Computed values

Task: estimate the HSE06 on r²SCAN geometries result for an H atom (neighbours Zn at 1.67 Å (which has 3 O), Ga at 2.07 Å (5 O), In at 2.26 Å (4 O); nearest O at 2.46 and 2.69 Å) at an O vacancy holding one H (charge -1; as H on metal; the missing O was bonded to 2 In, 1 Ga and 1 Zn; nearest metals Zn at 1.6 Å, Ga at 2.2 Å, In at 2.4 Å, Ga at 3.1 Å and In at 3.3 Å) in amorphous InGaZnO4 (remark: such values missed their lab check, which had only other elements; a learned potential made the glass; metals trap two of the electrons, and in HSE06 such forms are almost never as stable as charge +1).
Answer: C_Q (e²qQ/h) of ²H 0.053 MHz and asymmetry parameter of the nuclear quadrupole interaction 0.46